[r2SCAN meta-GGA] kagome Fe₃Sn₂ (R3̄m), (101̄1)-oriented surface: surface energy = 1.06 J m⁻²
[r²SCAN+rVV10] ZrAuGa₂ (P4/mmm): calculated band-gap energy = 0.00 eV
[HSE06 hybrid DFT] hexagonal La₂O₂S: calculated smallest direct gap = 4.42 eV, calculated band gap with SOC = 4.03 eV, D_calc = 5.77 g/cm3, signed distance to the hull of all other phases (positive above) = -117 meV/atom [observed: density 5730 kg/m³]
[r²SCAN+U] MgV₄O₉ (P4/n): E_f = -2.52 eV per atom
[r2SCAN meta-GGA] CaLaCu₄ (Immm), (001)-oriented surface: surface energy = 1.08 J m⁻²
[r2SCAN meta-GGA] Hf₂Be₁₇ (R3̄m): shear modulus = 157 GPa, modulus of elasticity in tension = 338 GPa
[r2SCAN meta-GGA] KNd₂NbO₆ (P2₁/c), (011)-oriented surface, alt. termination (remark: may be polar): surface energy = 1.10 J m⁻²
[r²SCAN+rVV10] Mg₂HgCd₂Se₅ (I4̄m2): total magnetic moment per atom = 0.00 μB/atom
[r2SCAN meta-GGA] Nb3B3C (Cmcm), (131) surface: surface energy = 2.30 J m⁻²
[HSE06 hybrid DFT] Ca7NbSi2N9 (P-1): calculated band-gap energy = 2.24 eV
[r2SCAN meta-GGA] NbAs2 (C2/m), (40-1) surface: surface energy = 1.36 J m⁻²
[HSE06 hybrid DFT] SeOF₂ (Pca2₁): calculated smallest direct gap = 5.50 eV
[HSE06 hybrid DFT] K₃ReN₃ (P2₁/c): calculated smallest direct gap = 2.85 eV
[r2SCAN meta-GGA] Mg8GaIr7F48 (R-3) (remark: the magnetic order is undecided): highest magnetic moment on any atom = 0.58 μB, saturation magnetic polarisation J_s = 0.12 T, absolute DOS spin polarization at E_F = 100 %, magnetic energy difference ΔE = E_other − E_FM (lowest-energy other order) = 1 meV per magnetic atom
[revTPSS] tetragonal Nb₃Si: D_calc = 7.60 g/cm3, electronic DOS g(E_F) = 0.61 per eV per atom [observed: density 7.52 g/cm³ (Ti3P type, from lattice parameters)]
[r2SCAN meta-GGA] Sc₉Al₃O₂ (P3̄m1): D_calc = 3.36 g/cm3, signed distance to the hull of all other phases (positive above) = 18 meV/atom, atomization energy per atom = 4.95 eV per atom, electronic DOS g(E_F) = 0.62 per eV per atom
[r2SCAN meta-GGA] Bi10Mo3O24 (C2), neutral O vacancy, O-rich: energy of formation = 3.37 eV
[DFT (PBEsol)] Pt₃Ge₂ (Cmcm): E_f = -0.45 eV per atom
[r2SCAN meta-GGA] PbZn11Ti24O60 (Imm2): total magnetic moment per atom = 0.00 μB/atom
[a search for surface states (r²SCAN)] ZrGeO4 (I41/a), face: (0 0 1), atoms: as cut: calculated total extent of surface states into the band gap = 0.43 eV, calculated energy by which filled surface states extend into the bandgap = 0.33 eV, calculated energy depth to which empty surface states extend into the bandgap = 0.10 eV
[r²SCAN+rVV10] Ag₂HgSiTeSe₃ (Cm), (010)-oriented surface (remark: on (010), with the saddle 0.22 eV below the gas): E_a(H₂S(g) dissociative adsorption, this run's XC functional) = 0.00 eV
[r2SCAN meta-GGA] NbAl (Cmmm): bulk modulus B_0 = 154 GPa
[r²SCAN+rVV10] Ba₃AlAs₃ (Cmce), (100)-oriented surface: surface energy = 0.50 J m⁻²
[r²SCAN+U] BaV₈O₂₁ (P1̄): total magnetic moment per atom = 0.00 μB/atom